- 4H-silicon carbide, complex of a Si vacancy and a F interstitial, 4H polytype, charge -3, Cs symmetry, atom: the defect's F, with 1 C as neighbours: r²SCAN largest eigenvalue of the on-site force-constant matrix (all other atoms held fixed) 33.9 eV/Å², on-site force constant along the intermediate principal axis (all other atoms fixed) 3.93 eV/Å², on-site IFC (softest axis, other atoms fixed) 2.66 eV/Å²
- alpha-alumina, complex of substitutional Ca on the Al site and substitutional Ga on the Al site, charge 0, spin 1/2, about C1 symmetry, nucleus: Al with 6 O at 1.84 to 1.95 Å, 1.95 Å from the atom with the most spin: HSE06 aluminum-27 nuclear quadrupole coupling eQV_zz/h 4.22 MHz, EFG asymmetry parameter η 0.59, net spin within the atom's Voronoi cell 0.002 electrons, Ns↑ − Ns↓ in the atom's PAW sphere -0.001 electrons, d-orbital spin population in the atom's PAW sphere 0.002 electrons